PtK2Te2 (space group Immm) by DFT (PBE) → volume 33.7 A^3/atom
Hf3Bi2Lu2S12 (space group P1) by r²SCAN+rVV10 → volume 24.3 A^3/atom